{"formula": "ordered Ga0.25Al0.75P0.5Sb0.5", "sg": "P-4m2, tetragonal", "case": "uniaxial [001] strain of +2%", "xc": "r2SCAN", "average transverse strain [%]": -0.611}
{"formula": "NaMoCl6 (sodium molybdenum chloride)", "sg": "R-3, rhombohedral", "case": "uniaxial [0001] strain of +1%", "xc": "r2SCAN", "average transverse strain [%]": -0.281}
{"formula": "27R-silicon carbide", "case": "uniaxial [1-100] strain of -1.5%", "xc": "HSE06", "average transverse strain [%]": 0.227}
{"formula": "Sr4ZnIn intermetallic", "sg": "P4/mmm, tetragonal", "case": "uniaxial [001] strain of +1.2%", "xc": "r2SCAN", "average transverse strain [%]": -0.324}
{"formula": "IrCu8", "sg": "I4/mmm", "case": "-1.5% uniaxial strain along [110]", "xc": "r2SCAN", "average transverse strain [%]": 0.671}
{"formula": "2H-aluminum nitride", "case": "uniaxial [0001] strain of -1%", "xc": "r2SCAN", "average transverse strain [%]": 0.200}
{"formula": "ilmenite-type magnesium metagermanate", "sg": "R-3, rhombohedral", "case": "uniaxial [0001] strain of -2%", "xc": "r2SCAN", "average transverse strain [%]": 0.346}
{"formula": "4H-zinc(II) sulfide", "case": "uniaxial [0001] strain of -0.8%", "xc": "r2SCAN", "average transverse strain [%]": 0.183}
{"formula": "Ruddlesden-Popper barium orthostannate", "case": "uniaxial [110] strain of +1%", "xc": "r2SCAN", "average transverse strain [%]": -0.236}
{"formula": "ordered In0.5Al0.5N", "sg": "P3m1, trigonal", "case": "uniaxial [0001] strain of +1.5%", "xc": "PBEsol", "average transverse strain [%]": -0.367}
{"formula": "MgCd2S3 (magnesium cadmium sulfide)", "sg": "I-4m2, tetragonal", "case": "uniaxial [001] strain of +1%", "xc": "r2SCAN", "average transverse strain [%]": -0.415}
{"formula": "Zr2BiSb (zirconium bismuth antimonide)", "sg": "R3m, rhombohedral", "case": "uniaxial [0001] strain of -1.5%", "xc": "r2SCAN", "average transverse strain [%]": 0.655}
{"formula": "Ta2Si3C5", "sg": "P3m1, trigonal", "case": "uniaxial [0001] strain of -2.25%", "xc": "r2SCAN", "average transverse strain [%]": 0.483}
{"formula": "Cs2NiF5", "sg": "P4/mmm", "case": "-2.4% uniaxial strain along [001]", "xc": "HSE06", "average transverse strain [%]": 0.825}
{"formula": "ZrGeSb", "sg": "P4/nmm, tetragonal", "case": "uniaxial [001] strain of +1%", "xc": "r2SCAN", "average transverse strain [%]": -0.213}
{"formula": "germanium(IV) sulfide", "sg": "I-42d, tetragonal", "case": "uniaxial [110] strain of +2.4%", "xc": "r2SCAN", "average transverse strain [%]": -0.553}
{"formula": "ZrAuAl intermetallic", "sg": "P63/mmc, hexagonal", "case": "uniaxial [11-20] strain of +3%", "xc": "r2SCAN", "average transverse strain [%]": -1.317}
{"formula": "AgGaO2", "sg": "I-42d", "case": "-1.2% uniaxial strain along [110]", "xc": "HSE06", "average transverse strain [%]": 0.516}
{"formula": "GaAl3AsSb3", "sg": "P3m1", "case": "+2.4% uniaxial strain along [0001]", "xc": "r2SCAN", "average transverse strain [%]": -0.423}
{"formula": "chalcopyrite AGS", "sg": "I-42d, tetragonal", "case": "uniaxial [001] strain of -1.5%", "xc": "r2SCAN", "average transverse strain [%]": 0.590}
{"formula": "AgLi2LaP2 (silver lithium lanthanum phosphide)", "sg": "P-3m1, trigonal", "case": "uniaxial [0001] strain of +3%", "xc": "HSE06", "average transverse strain [%]": -0.574}
{"formula": "Rb3K3TeS2Se3", "sg": "R3, rhombohedral", "case": "uniaxial [1-100] strain of -1.5%", "xc": "HSE06", "average transverse strain [%]": 0.460}
{"formula": "Pd4PtAg4 intermetallic", "sg": "I4/mmm, tetragonal", "case": "uniaxial [001] strain of +1%", "xc": "r2SCAN", "average transverse strain [%]": -0.428}
{"formula": "Ti4TaCo3 intermetallic", "sg": "P4/mmm, tetragonal", "case": "uniaxial [110] strain of -0.8%", "xc": "r2SCAN", "average transverse strain [%]": 0.312}
{"formula": "GaAlNP", "sg": "P3m1", "case": "+4.5% uniaxial strain along [0001]", "xc": "r2SCAN", "average transverse strain [%]": -0.930}
{"formula": "RbScO2 (rubidium scandium oxide)", "sg": "P63/mmc, hexagonal", "case": "uniaxial [1-100] strain of -1%", "xc": "r2SCAN", "average transverse strain [%]": 0.208}
{"formula": "InBPSb", "sg": "R3m", "case": "-1% uniaxial strain along [0001]", "xc": "r2SCAN", "average transverse strain [%]": 0.194}
{"formula": "1T-hafnium diselenide", "sg": "P-3m1, trigonal", "case": "uniaxial [1-100] strain of +1.6%", "xc": "HSE06+D3", "average transverse strain [%]": -0.278}
{"formula": "TaNbCuAl3 intermetallic", "sg": "R3m, rhombohedral", "case": "uniaxial [1-100] strain of -2%", "xc": "r2SCAN", "average transverse strain [%]": 0.380}
{"formula": "ordered Mg0.2Zn0.8Se0.4Te0.6", "sg": "I-4m2, tetragonal", "case": "uniaxial [001] strain of +2.4%", "xc": "HSE06", "average transverse strain [%]": -0.836}
{"formula": "NiCu2 intermetallic", "sg": "P-3m1, trigonal", "case": "uniaxial [11-20] strain of +1.5%", "xc": "r2SCAN", "average transverse strain [%]": -0.463}
{"formula": "PbCdSe2 (lead cadmium selenide)", "sg": "R-3m, rhombohedral", "case": "uniaxial [0001] strain of -1%", "xc": "r2SCAN", "average transverse strain [%]": 0.341}